Au2Co2TeO6 [C2/m], +4.5% biaxial strain in the (010) plane, other dimensions held; HSE06 hybrid DFT; computed band gap: 1.04 eV
MgSc2SnN4 [Pmm2]; HSE06 hybrid DFT; formation energy: -1.09 eV/atom
BeCu4S5 [R3m], -1% biaxial strain in the (11-20) plane; DFT (PBEsol); volume: 16.2 Å³/atom
C₃₂H₃₄N₂O₂Te₂ [P1̄]; r2SCAN+D3(BJ); density: 1.831 g/cm³; mean distance to the nearest neighbour: 1.174 Å; lattice constant b: 8.400 Å; mean distance from the Te site to its 2 nearest neighbours: 2.074 Å
scheelite GdTaO₄; HSE12; computed band gap: 6.65 eV
cesium vanadium chloride (CsVCl₆) [F4̄3m]; PET-OMat-S (machine-learned potential); longitudinal speed of sound in a polycrystal: 1.660 km/s; transverse speed of sound in a polycrystal: 0.745 km/s; elastic Debye temperature: 75.89 K
TiNi₂Ga intermetallic [P4/mmm], biaxially strained by +0.8% in the (001) plane; DFT-LDA; computed band gap: 0.00 eV
Co2Ag3Ru3 [Amm2]; DFT (PBEsol); magnetic moment: 0.31 μB/atom